DFT results

Within r2SCAN+SOC, the neutral Ta vacancy (3-fold site) in Ta4B3Sn (#194) (48-atom supercell) is found to have a density of states within about 0.4 eV of the Fermi energy of 0.237 states/eV per atom.

Rh3NiZn4 (#123) was studied in r²SCAN, where its density of states within about 0.4 eV of the Fermi energy equals 0.546 states/eV per atom.

Within HSE, D022 NbPd3 (I4/mmm) is found to have a density of states within about 0.4 eV of the Fermi energy of 0.350 states/eV per atom.

A neutral Li-on-Fe antisite (site 2 of 2) in Li4Fe3CoO8 (C2/m) (32-atom cell) was studied in HSE (remark: doubtful: the cells may be in different spin or electronic states, so their differences needn't come from the stated change), where its density of states within about 0.4 eV of the Fermi energy equals 0.003 states/eV per atom, its net spin magnetic moment per cell equals 7 μB and its maximum atom-resolved spin moment equals 1.331 μB.

Within optB88-vdW, the neutral Pd vacancy (site 1 of 3) in La2Pd4Ge3Si (#115) (30-atom supercell) is found to have a density of states within about 0.4 eV of the Fermi energy of 0.549 states/eV per atom.

Within MGGAC, a neutral Ta antisite on the Hf site (next to 2 Se and 4 Te) in Hf2TaSe3Te3 (#8) (27-atom supercell) is found to have a density of states within about 0.4 eV of the Fermi energy of 0.355 states/eV per atom.

A Zn substitutional on Al (site 1 of 5) in Sr2AuAl7 (#99) (1 in every 28 substituted) was studied in HISS, where its density of states within about 0.4 eV of the Fermi energy equals 0.245 states/eV per atom.

The neutral Ga vacancy in W2GaSi3 (#99) (24-atom supercell) was studied in v2-sregTM, where its density of states within about 0.4 eV of the Fermi energy equals 0.467 states/eV per atom.

Within r2SCAN+rVV10, CoNi2Ga6 (#164) is found to have a density of states within about 0.4 eV of the Fermi energy of 0.484 states/eV per atom.

Hf substituting for Ta in TaIrSi (Pnma) (1 in 8) was studied in optPBE-vdW, where its density of states within about 0.4 eV of the Fermi energy equals 0.356 states/eV per atom.

Within DFT-LDA, L12 NbIr3 is found to have a density of states within about 0.4 eV of the Fermi energy of 0.449 states/eV per atom.

A Fe substitutional on Pt in sudovikovite (platinum(IV) selenide) (1 in every 9 substituted) was studied in MGGAC, where its density of states within about 0.4 eV of the Fermi energy equals 0.148 states/eV per atom, its spin polarisation of the electronic states near the Fermi level equals -9.84 %, its net spin magnetic moment per cell equals 0.938 μB and its maximum atom-resolved spin moment equals 1.119 μB.

Within DFT-LDA, a Pb substitutional on Mo in A15 trimolybdenum silicide (#223) (1 in every 24 substituted) (remark: doubtful: the average over energy may be far from the value at the Fermi level itself, and can even change the other way) is found to have a density of states within about 0.4 eV of the Fermi energy of 0.550 states/eV per atom.

Within vdW-DF3-opt2, Zr3FeAl3Si2 (P31m) is found to have a density of states within about 0.4 eV of the Fermi energy of 0.651 states/eV per atom.

Within OFR2, a Ni substitutional on Mn in Cu3Au-type MnPt3 (1 in every 8 substituted) is found to have a density of states within about 0.4 eV of the Fermi energy of 0.890 states/eV per atom and a maximum atom-resolved spin moment of 3.833 μB.

Sc2Zr6SO (#225) was studied in SCAN, where its density of states within about 0.4 eV of the Fermi energy equals 0.708 states/eV per atom.

Within mTASK, neutral H in an interstitial position in SrMg2Rh2 (#139) (25-atom supercell) is found to have a density of states within about 0.4 eV of the Fermi energy of 0.303 states/eV per atom.

Within r2SCAN+rVV10, an Y substitutional on Hf in Hf2Si (dihafnium silicide) (#140) (1 in every 16 substituted) is found to have a density of states within about 0.4 eV of the Fermi energy of 0.475 states/eV per atom.

A Br substitutional on S (site 1 of 2) in Sc4S3 (#65) (1 in every 12 substituted) was studied in r²SCAN, where its density of states within about 0.4 eV of the Fermi energy equals 0.579 states/eV per atom.

Within r²SCAN, Rh substituting for Co in Co4InO8 (F-43m) (1 in 8) is found to have a density of states within about 0.4 eV of the Fermi energy of 0.651 states/eV per atom, a spin polarisation of the electronic states near the Fermi level of -39.52 %, a net spin magnetic moment per cell of 1.998 μB and a maximum atom-resolved spin moment of 0.254 μB.

Within BLYP, a Cd substitutional on Ga in Mg6ZnGa (#38) (1 in every 8 substituted) is found to have a density of states within about 0.4 eV of the Fermi energy of 0.371 states/eV per atom.

Within vdW-DF3-opt1, a neutral Ir antisite on the Ta site (12-fold site) in Ta7Ir (#200) (32-atom supercell) is found to have a density of states within about 0.4 eV of the Fermi energy of 0.783 states/eV per atom.

Within r2SCAN+SOC, a neutral Au antisite on the Zr site (14-fold site) in Zr3AuC (#63) (30-atom supercell) is found to have a density of states within about 0.4 eV of the Fermi energy of 0.638 states/eV per atom.

Within r²SCAN, an Al substitutional on Sn (5-fold site) in Sr2Rh4ZnSn3 (#115) (8.33% Al substitution) is found to have a density of states within about 0.4 eV of the Fermi energy of 0.439 states/eV per atom.

La2SiGe (#11) was studied in r²SCAN, where its density of states within about 0.4 eV of the Fermi energy equals 0.751 states/eV per atom and its ΔH_mix relative to LaGe (Cmcm) and LaSi (Cmcm) equals 7.723 meV/atom.

Sr5Au4Ge (#123) was studied in GGA-PBEsol, where its density of states within about 0.4 eV of the Fermi energy equals 0.542 states/eV per atom.

A Mg substitutional on Hf (15-fold site) in Hf5Si3 (#193) (1 in every 20 substituted) was studied in r²SCAN, where its density of states within about 0.4 eV of the Fermi energy equals 0.444 states/eV per atom.

Zr2InGa2 (#127) was studied in r2SCAN+SOC, where its density of states within about 0.4 eV of the Fermi energy equals 0.445 states/eV per atom.

Pt2PdTe6 (#162) was studied in rVV10, where its density of states within about 0.4 eV of the Fermi energy equals 0.426 states/eV per atom.

The neutral Au vacancy in Y2Au2In (#127) (30-atom supercell) was studied in GAM, where its density of states within about 0.4 eV of the Fermi energy equals 0.694 states/eV per atom.

A La substitutional on Y (15-fold site) in Y2Co12P7 (#174) (1 in every 4 substituted) was studied in r²SCAN, where its density of states within about 0.4 eV of the Fermi energy equals 0.425 states/eV per atom, its spin polarisation of the electronic states near the Fermi level equals 14.46 %, its net spin magnetic moment per cell equals 18.36 μB and its maximum atom-resolved spin moment equals 1.458 μB.

The neutral Si vacancy (site 3 of 7) in PdNi7GeSi7 (#6) (32-atom supercell) was studied in HSE, where its density of states within about 0.4 eV of the Fermi energy equals 0.221 states/eV per atom.